DFT results

## alpha-cristobalite SiO2 (space group P41212), Cd substituting for Si, 1 in 8
PET-OMat-S (machine-learned potential) results
substitution energy: 10.15 eV

## magnesium orthosilicate (space group P-3m1, No. 164), substitutional Nb impurity at the Si site, sublattice concentration 1/6
r²SCAN results
remark: doubtful: the run may have ended in a false, metastable or unconverged electronic or spin state
substitution energy: 3.19 eV

## AlPS3Se (space group P1, No. 1), substitutional Hg impurity at the Al site, sublattice concentration 1/6
r²SCAN results
substitution energy: 3.47 eV

## WZnAl2 (space group I-4m2, No. 119), substitutional Mo impurity at the W site, sublattice concentration 1/9
PET-OMAD-S (machine-learned potential) results
substitution energy: -0.65 eV

## ordered Mg0.5Hg0.5Se (space group Pmn2_1, No. 31), substitutional Sb impurity at the Se site (next to 1 Hg and 3 Mg), sublattice concentration 1/16
r²SCAN results
substitution energy: 3.01 eV

## Cd7STe6 (space group R3m, No. 160), substitutional Ga impurity at the Cd site (site 5 of 7), sublattice concentration 1/21
vdW-DF2 results
remark: doubtful: it includes the strain energy of another functional's geometry
substitution energy: 0.43 eV

## Ru2B3 (space group P6_3/mmc, No. 194), substitutional F impurity at the B site (6-fold site), sublattice concentration 1/24
r²SCAN results
substitution energy: 1.85 eV

## Rb2Li2ThO4 (space group C2/m, No. 12), substitutional F impurity at the O site (4-fold site), sublattice concentration 1/16
r2SCAN+D4 results
remark: doubtful: it includes the strain energy of another functional's geometry
substitution energy: 1.07 eV